r²SCAN gives a neutral Vac(Al) center (site 2 of 3) in W2MoAl3N6 in P3m1 (48-atom simulation cell) a density of states within about 0.4 eV of the Fermi level of 0.323 states/eV per atom, a spin polarisation near the Fermi level of -7.22 % and a largest spin moment on one atom of 0.456 μB.

r²SCAN+rVV10 gives an Al(Sb) center in SnSb2Te4 in R-3m (1/8 substitution) a lattice constant a of 4.304 Å, a lattice constant c of 42.01 Å, a mean distance from the doped site to its 6 nearest neighbours of 2.882 Å and a change in volume per atom of -1.510 %.

r²SCAN+SOC gives tungsten diphosphide in C2/m a density of states within about 0.2 eV of the Fermi level of 0.265 states/eV per atom.

r²SCAN predicts that Li5CuO4 in C2/m has a median energy of the optical transitions of 4.127 eV.

r²SCAN predicts that Cs3TaS2Se2 in Fmm2 has a bulk modulus of 15 GPa.

GGA-PBEsol predicts that Mn3ReAl2 in Amm2 (remark: doubtful: it relaxed to a cell whose proportions differ from the given one's by over 8%) has a density of states within about 0.4 eV of the Fermi level of 0.688 states/eV per atom, a shear modulus (Hill average) of 138.4 GPa, a Young's modulus (Hill average) of 347.0 GPa, a highest zone-centre vibration of the computed cell of 387.4 cm⁻¹, an energy of mixing from Mn2Al and Re2Al in the I4/mmm structure of 19.80 meV/atom and a Poisson's ratio (Hill average) of 0.254.

HSE predicts that Ir2CuO6 in P42/mnm (remark: doubtful: it includes the strain energy of another functional's geometry) has a formation energy of -0.50 eV per atom.

r²SCAN predicts that Ni substituting for As in Sc4AsTe3 in Cmmm (1 in 4) has a substitution energy of 2.41 eV.

GGA-PBEsol gives the SrPdGa2 (11-20) surface in R-3m (6.5 Å thick layer) a density of states within about 0.2 eV of the Fermi level of 0.860 states/eV per atom.

r²SCAN+D3(BJ)-ATM predicts that MoPt9Cu2 in P4/mmm has a density of states within about 0.4 eV of the Fermi level of 0.915 states/eV per atom.

GGA-PBEsol gives ordered Hf0.5Ti0.5Al1.875Ga0.125 in P1 (intermediate defect pair) a density of states within about 0.4 eV of the Fermi level of 0.430 states/eV per atom and an interaction energy of the pair (negative for attraction) of 0.003 eV.

r²SCAN predicts that ordered Zr0.5Ti0.5NiGe in P-4m2 has an elastic Debye temperature of 471.4 K.